At the r2SCAN+U shifted to the HSE06 gap level, hexagonal zinc nickel oxide (Zn2Ni3O8) (P63mc) shows a n∞ of 2.88, a high-frequency dielectric constant of 8.32, a real refractive index (589 nm) of 3.60, a birefringence in the long-wavelength limit of 0.214, a double refraction for 589 nm light of 0.395 and an optical absorption edge at 1 μm⁻¹ (direct transitions only) of 2.10 eV.

Experiment gives Li2CuO2 (Immm) a density of 3.68 g/cm³ (single crystal, X-ray diffraction). According to r2SCAN meta-GGA, monoclinic Li2CuO2 (lithium cuprate) (C2/m) has an energy above the ground-state hull of 31 meV atom⁻¹, a cohesion energy of 4.07 eV atom⁻¹ and a ρ_calc of 3.98 g/cm³.

According to r2SCAN+U, monoclinic rubidium neptunium iodide (Rb4NpI7) (C2/m) has an E_f of -1.60 eV atom⁻¹.

According to r2SCAN meta-GGA, monoclinic FeGe2 (iron digermanide) (C2/m) has a Fe 3d electron count per atom (filled states) of 6.9, a band center ε_3d − EF of occupied Fe states of -2.24 eV, a Ge 4s electron count per atom (filled states) of 1.5, a band center ε_4s − EF of occupied Ge states of -8.54 eV, a Ge 4p electron count per atom (filled states) of 2.7 and a band center ε_4p − EF of occupied Ge states of -4.02 eV.

According to r2SCAN+U+rVV10, triclinic rubidium indium titanium bromide (RbIn2TiBr6) (P-1) has a net magnetization of 0.10 μB/atom.

According to HSE06 hybrid DFT, monoclinic potassium magnesium hafnium sulfide (K2MgHfS4) (P2/m) has a calculated min. direct gap of 2.34 eV, a calculated energy gap including spin-orbit interaction of 2.30 eV and a calculated lowest direct bandgap including spin-orbit interaction of 2.30 eV.

According to r2SCAN meta-GGA, tetragonal intermetallic Mg5Ag4Au (P4/mmm) has a reflectance (λ = 450 nm) of 84 %, a reflectance (λ = 550 nm) of 79 %, a reflectance (λ = 633 nm) of 74 % and a reflectance (λ = 650 nm) of 72 %.

At the r2SCAN meta-GGA level, tetragonal La2ZrN2Se2 (I4/mmm) shows an E_f of -2.05 eV atom⁻¹.

At the r2SCAN meta-GGA level, monoclinic scandium aluminum nitride (ScAl7N8) (Cm) shows an electron mass parallel to the b-axis of 0.32 m_e, a me* (⊥ ab) of 0.32 m_e and an electron effective mass me* along the a direction of 0.33 m_e.

According to r2SCAN+U, MnHPO3 (P21/c) has a stiffness coefficient c46 of -3.0 GPa.

At the r2SCAN shifted to the HSE06 gap level, Ca3Ga2N4 (C2/c) shows a n∞ of 2.31, a high-frequency dielectric constant of 5.34, a real refractive index (589 nm) of 2.41, a birefringence in the long-wavelength limit of 0.077, a double refraction for 589 nm light of 0.081 and an Abbe number of 17.

At the r2SCAN+U level, monoclinic lithium titanium oxide (LiTi2O4) (C2/m) shows a highest spin moment in any atom-centred sphere of 0.49 μ_B.

According to HSE06 hybrid DFT, RbIn5S8 (C2/m) has a calculated band-gap energy of 2.33 eV.

According to r2SCAN+U shifted to the HSE06 gap, orthorhombic lead uranium fluoride (PbUF6) (Cmme) has a RI at 589 nm (along a) of 1.67, a refractive index at 589 nm for light polarized along b of 1.68 and an index of refraction along c at a wavelength of 589 nm of 1.67.

At the r2SCAN meta-GGA level, Mg7(HPO4)4(PO4)2 (P-1) shows an energy separation ΔE to the next valence band of 0.05 eV.

According to r2SCAN+rVV10, rhombohedral RbNpTeSe (R3m) has an in-plane electron effective mass m*ab of 0.52 m_e and an electron effective mass along c of 1.5 m_e.

According to r2SCAN+rVV10, triclinic C41H35FeNP2 (P1) has an effective electron mass at 16° to the b* axis of 4.9 m_e, an effective mass of electrons at an angle of 20° to [101] of 8.8 m_e and an effective mass of electrons at an angle of 16° to [10−1] of 20 m_e.

According to r2SCAN meta-GGA, orthorhombic intermetallic SrMgIn2 (Cmcm) has a reflection dip wavelength λ_dip of 500 nm and a minimum reflectance of the dip of 58 %.

According to r2SCAN meta-GGA, Zr6IrC4 (Cmcm) has a real dielectric function ε1(633 nm) of 0.84 and an Im(ε) at 633 nm of 14.

At the r2SCAN meta-GGA level, orthorhombic BiVO4 (bismuth vanadate) (Pbcn) shows an electron density-of-states effective mass of 5.1 m_e, an effective density of states for electrons at T = 300 K of 2.9e+20 cm⁻³, an energy of the next conduction band above the lowest one of 0.00 eV, an effective mass of a hole (m*h) of 1.1 m_e, a mdh* of 2.6 m_e and a NV (300 K) of 1.1e+20 cm⁻³.

At the r2SCAN meta-GGA level, rhombohedral cesium nickel plutonium oxide (Cs2NiPu3O12) (R-3m) shows a size of the spin moment per nickel atom with spin-orbit interaction included of 1.52 μ_B and a net spin moment μS from a spin-orbit calculation of 5.82 μB per formula unit.

According to r2SCAN meta-GGA, orthorhombic barium gold germanide (Ba2AuGe) (Cmcm) has an average net Bader charge per Ba atom of 1.21 e, an average net Bader charge per Au atom of -1.31 e and an average net Bader charge per Ge atom of -1.11 e.

At the r2SCAN meta-GGA level, tetragonal barium strontium palladium oxide (BaSrPdO4) (I4mm) shows a reflectance (λ = 450 nm) of 20 %, a reflectance (λ = 550 nm) of 14 %, a reflectance (λ = 633 nm) of 32 % and a reflectance (λ = 650 nm) of 34 %.

At the r2SCAN meta-GGA level, Sc4MgGa5 (P4/mmm) shows an absorption cross section per particle volume (C_abs/V) for a small sphere immersed in water, 400 to 700 nm of 13 μm²/μm³ and an absorption cross section per particle volume (C_abs/V) for a small sphere immersed in water, 700 to 1350 nm of 4.0 μm²/μm³.